According to DFT (r2SCAN), La₂Tl₅Sn₃ (010) (Cmmm, orthorhombic) has a work function of 3.86 eV. At the DFT (r2SCAN) level, Ni₂₅Si₉ (21̄1̄1) (P3̄, trigonal) (no spin) shows a surface energy of 2.23 J/m². At the DFT (r2SCAN) level, Nd2CuGa3 (P6/mmm) shows an energy of formation of -0.65 eV per atom. At the hybrid DFT (HSE06) level, CsRbW₃Tc₃Sb₃Se₃ (P2₁/m, monoclinic) shows a computed band gap of 0.34 eV. At the r²SCAN+rVV10 level, Cd₃Al₂Sn₃As₈ (P4̄2m, tetragonal) shows a volume of 26.6 Å³ per atom. According to r²SCAN+U, LiFeSb2O7 (Pnna) has a bulk modulus of 161 GPa. As measured, GaAs (zincblende, F-43m) has a band gap of 1.43 eV. According to r²SCANh, WZ gallium(III) arsenide has a computed band gap of 1.50 eV. At the DFT (r2SCAN) level, Ir₇Zn₄Ge₆ (Im3̄m, cubic) shows an energy of formation of -0.19 eV per atom. At the DFT (r2SCAN) level, Co2SeS3 (P212121) shows a net moment of 0.33 μB per atom. According to r²SCAN+rVV10, ordered Ge₀.₇₅Si₀.₂₅ (P4̄m2, tetragonal) has a net moment of 0.00 μB per atom. At the DFT (r2SCAN) level, BaCuScS₃ (Cmcm, orthorhombic) shows an energy of formation of -1.90 eV per atom. According to r²SCAN+rVV10, Li3Al3SiTe4Se4 (P2) has a shear modulus of 16 GPa and a Young's modulus of 41 GPa. According to DFT (r2SCAN), Fe₂Al₃ (211̄) (C2/m, monoclinic) has a surface energy of 1.57 J/m². At the DFT (r2SCAN) level, Y2GaGe (Cmcm) shows a density of 5.28 g/cm³, a cohesive energy of 4.53 eV/atom and a states at Fermi level of 0.588 per eV per atom. According to DFT (r2SCAN), Zr4Nb4Si8Sb4Se3S (P4mm) has an energy above competing phases of 17 meV/atom and a states at Fermi level of 0.16 per eV per atom. At the DFT (r2SCAN) level, Cr₃₁Rh₅Al₄ (P4/mmm, tetragonal) shows a bulk modulus of 124 GPa.